First-principles data

Q: What does PET-OMAD-S (machine-learned potential) give for tetragonal AlIn5P6 in P-4m2?
A: The average volume per atom is 24.5 Å^3/atom.